Computed values

Q: What does r2SCAN meta-GGA give for Na3Ag5Cl8 (space group R-3m)?
A: The energy above the convex hull is 6 meV/atom, the crystal binding energy relative to isolated atoms is 2.93 eV per atom and the mass per unit volume is 4.28 g/cm³.

Task: estimate the r2SCAN meta-GGA result for ScZr2Cu (space group P4mm).
Answer: volume 20.4 Å3/atom

Task: estimate the r2SCAN meta-GGA result for CaN2 (space group C2/c).
Answer: magnetization M 0.00 Bohr magnetons per atom

Q: What does r2SCAN+rVV10 give for Sc3Bi2Sb (space group Immm)?
A: The elastic constant C11 is 116 GPa, the elastic constant C12 is 24.2 GPa, the elastic constant C13 is 63.0 GPa, the elastic constant C22 is 156 GPa, the elastic constant C23 is 24.0 GPa and the elastic constant C33 is 116 GPa.